Computed values

K$_{3}$BaNb$_{4}$O$_{12}$ (No. 229) | r2SCAN | modulus of elasticity in shear: 121 GPa | E-modulus: 301 GPa
CeAgCl$_{6}$ (No. 14) | r2SCAN+U | modulus of elasticity in shear: 9 GPa | E-modulus: 23 GPa
Sc$_{2}$RuCd (No. 221) | r2SCAN+rVV10 | modulus of elasticity in shear: 45.9 GPa | E-modulus: 121 GPa
Al(AsF6)F2 (P-1) | r2SCAN | modulus of elasticity in shear: 18 GPa | E-modulus: 40 GPa
Zr$_{3}$AlB$_{8}$ (No. 191) | r2SCAN | modulus of elasticity in shear: 200 GPa | E-modulus: 465 GPa
Co$_{2}$NiB (No. 62) | r2SCAN | modulus of elasticity in shear: 92 GPa | E-modulus: 245 GPa
Ba$_{3}$Ti$_{3}$H$_{2}$O$_{6}$ (No. 63) | r2SCAN | modulus of elasticity in shear: 59 GPa | E-modulus: 148 GPa
NiTiB$_{6}$N$_{6}$F$_{6}$ (No. 149) | r2SCAN | modulus of elasticity in shear: 54 GPa | E-modulus: 132 GPa
Fe7OsPt8 (I4/mmm) | r2SCAN | modulus of elasticity in shear: 96 GPa | E-modulus: 252 GPa
ScCuSn (No. 216) | r2SCAN | modulus of elasticity in shear: 62 GPa | E-modulus: 152 GPa
PaIr$_{3}$B$_{2}$ (No. 191) | r2SCAN | modulus of elasticity in shear: 163 GPa | E-modulus: 411 GPa
Mg$_{2}$PdPt (No. 123) | r2SCAN | modulus of elasticity in shear: 57 GPa | E-modulus: 149 GPa
Fe$_{2}$O$_{3}$ (ferric oxide) (No. 36) | r2SCAN+U | modulus of elasticity in shear: 22 GPa | E-modulus: 60 GPa; vs expt.: Fe2O3 (hematite, R-3c): Young's modulus = 275 GPa; Fe2O3 (trigonal, R-3c): shear modulus = 93 GPa (293 K, polycrystal average from single-crystal data)
Na$_{4}$LiMnOF$_{5}$ (No. 160) | r2SCAN+U | modulus of elasticity in shear: 23 GPa | E-modulus: 62 GPa
Ca2NiH6 (I4/mmm) | r2SCAN | modulus of elasticity in shear: 55 GPa | E-modulus: 129 GPa
As$_{2}$Se$_{2}$S (No. 12) | r2SCAN+rVV10 | modulus of elasticity in shear: 20 GPa | E-modulus: 47 GPa
MnTh$_{2}$N$_{3}$ (No. 71) | PBEsol | modulus of elasticity in shear: 113 GPa | E-modulus: 289 GPa
α-MoSi2 (I4/mmm) | r2SCAN | modulus of elasticity in shear: 196 GPa | E-modulus: 454 GPa; vs expt.: shear modulus = 162.9 GPa (tetragonal, 298 K, sample density 5.966 g/cm3, about 95% dense), Young's modulus = 407 GPa (ceramic, 5% porosity)
Cm$_{6}$NiSb$_{2}$ (No. 189) | r2SCAN | modulus of elasticity in shear: 32 GPa | E-modulus: 81 GPa
Fe$_{2}$B$_{3}$ (No. 11) | r2SCAN | modulus of elasticity in shear: 179 GPa | E-modulus: 436 GPa
NbP2 (C2/m) | r2SCAN | modulus of elasticity in shear: 111.2 GPa | E-modulus: 271 GPa
ordered SnSe$_{0.25}$S$_{0.75}$ (No. 146) | r2SCAN+rVV10 | modulus of elasticity in shear: 10 GPa | E-modulus: 26 GPa
Co13O16 (R-3m) | r2SCAN+U | modulus of elasticity in shear: 78 GPa | E-modulus: 206 GPa
KBa$_{3}$Ir$_{2}$NbO$_{12}$ (No. 160) | r2SCAN | modulus of elasticity in shear: 64 GPa | E-modulus: 162 GPa
Sb2S (P-3m1) | r2SCAN+D4 | modulus of elasticity in shear: 20 GPa | E-modulus: 50 GPa
TiNi (nitinol) (No. 157) | r2SCAN | modulus of elasticity in shear: 40.5 GPa | E-modulus: 112 GPa; vs expt.: TiNi (austenite, Pm-3m): Young's modulus = 83 GPa; TiNi (phase not stated): shear modulus = 27 GPa (parent (austenite) phase)
Mo$_{4}$CrMnFe$_{2}$Pt$_{8}$ (No. 123) | r2SCAN | modulus of elasticity in shear: 127 GPa | E-modulus: 322 GPa
Nb$_{2}$V$_{4}$O$_{9}$ (No. 165) | r2SCAN | modulus of elasticity in shear: 64 GPa | E-modulus: 172 GPa
Fe$_{4}$Be$_{21}$B$_{3}$ (No. 166) | r2SCAN | modulus of elasticity in shear: 150 GPa | E-modulus: 345 GPa
LiAsF$_{6}$ (lithium hexafluoroarsenate) (No. 148) | r2SCAN | modulus of elasticity in shear: 21 GPa | E-modulus: 49 GPa
FeCuGa (P63/mmc) | r2SCAN | modulus of elasticity in shear: 55 GPa | E-modulus: 145 GPa
Ca$_{3}$FeRhO$_{6}$ (No. 167) | r2SCAN+U | modulus of elasticity in shear: 67 GPa | E-modulus: 174 GPa